## amorphous InGaZnO4 of low density (5.53 g/cm³), In atom (bonded to 5 O; 3.77 Å from the defect) at interstitial H (charge -1; as a hydroxyl; nearest metals Ga at 2.4 Å, In at 2.6 Å, In at 2.8 Å, Ga at 2.8 Å and In at 2.8 Å)
DFT (r2SCAN) results
remark: not checked against measurements; a learned potential made the glass; the structure isn't a minimum in HSE06; metals trap two of the electrons, and in HSE06 such forms are almost never as stable as charge +1; includes a lasting rearrangement of the glass; without the cell's charged background, about 0.2 eV higher per unit of positive charge; with the core hole its sign may differ
In 1s BE shift (initial state only) vs. mean In BE of the defect-free film: -0.33 eV
initial-state In 1s core-level binding energy shift relative to the same atom in the defect-free structure: -0.25 eV

## In-Ga-Zn oxide (amorphous, 3:1:2 metal atomic ratio), In atom (bonded to 6 O; 3.67 Å from the defect) at an O vacancy holding one H (charge -1; as H on metal; the missing O was bonded to 2 In, 1 Ga and 1 Zn; nearest metals Ga at 1.9 Å, Zn at 1.9 Å, In at 2.1 Å, In at 2.3 Å and In at 3.7 Å)
DFT (r2SCAN) results
remark: not checked against measurements; a learned potential made the glass; metals trap two of the electrons, and in HSE06 such forms are almost never as stable as charge +1; without the cell's charged background, about 0.2 eV higher per unit of positive charge; with the core hole its sign may differ
In 1s BE shift (initial state only) vs. mean In BE of the defect-free film: 0.34 eV
initial-state In 1s core-level binding energy shift relative to the same atom in the defect-free structure: 0.17 eV